Simulation summary

| Formula | Symmetry | System | Functional | Remark | Result | expt. |
|---|---|---|---|---|---|---|
| ScNiAlN | P4/nmm | - | PET-OMat-S (machine-learned potential) | without LO-TO splitting | top optical phonon 673 cm-1 | - |
| BaAu2AgGa | I-4m2 | neutral point defect V_{Au}, supercell size: 25 atoms | r2SCAN+SOC | - | density of states within about 0.4 eV of the Fermi level 0.442 states/eV per atom | - |
| TiRuAl5 | P4/mmm | point defect Co_{Ru}, 1 of 4 replaced | r2SCAN | - | density of states within about 0.4 eV of the Fermi level 0.395 states/eV per atom | - |
| (100)-oriented Ti2Pt surface | I4/mmm | film 7.8 angstroms in thickness | r2SCAN | - | surface energy 2.44 J/m2 | - |
| SrMgPd2Ga | I-4m2 | neutral point defect Pd_{Ga}, supercell size: 25 atoms | OFR2 | - | density of states within about 0.4 eV of the Fermi level 0.430 states/eV per atom | - |
| Ti3NSe | Cmcm | - | r2SCAN | - | density of states within about 0.2 eV of the Fermi level 0.632 states/eV per atom | - |
| SrRh6Sn3As | P-6m2 | - | HSE12s | - | density of states within about 0.4 eV of the Fermi level 0.349 states/eV per atom | - |
| CuGe2P3 | Cc | - | HSE06 | - | calculated widest gap near the Fermi level 0.643 eV; calculated gap between filled and empty levels 0.643 eV | CuGe2P3 (phase not stated): band gap = 0.9 eV (298 K) |
| Mg3Ir2CuIn3 | P-62m | - | PBEsol | - | elastic constant C44 44.39 GPa; Poisson's ratio (Hill average) 0.312; longitudinal speed of sound in a polycrystal 4.223 km/s; transverse speed of sound in a polycrystal 2.209 km/s; elastic Debye temperature 283.6 K | - |
| TiNiAg | I4mm | - | LDA | - | density of states within about 0.2 eV of the Fermi level 0.469 states/eV per atom; mean Fermi velocity 3.613 10⁵ m/s | - |
| (11-20)-oriented MgCd2S2Te surface | P3m1 | film 8.5 angstroms in thickness | HISS+SOC | doubtful: it includes the strain energy of another functional's geometry | surface energy 0.33 J/m2 | - |
| BaV2P2 | I4/mmm | point defect Cr_{V}, 1 of 10 replaced | r2SCAN | - | substitution energy 0.86 eV | - |
| fergusonite YNbO4 | C2/c | Pb substituting for Nb, 1 in 4 | r2SCAN | - | substitution energy 9.44 eV | - |
| BaSr2Lu4O9 | R32 | - | SevenNet-l3i5 (machine-learned potential) | - | energy of formation -3.29 eV/atom | - |
| Ge7Si5C2 | R3m | neutral C interstitial, 42-atom cell | PBEsol | - | density of states within about 0.4 eV of the Fermi level 0.193 states/eV per atom | - |
| KLaGeSe4 | P2_1 | neutral point defect V_{La}, 28-atom supercell, referenced to the pure elements | r2SCAN | - | defect formation energy 8.33 eV | - |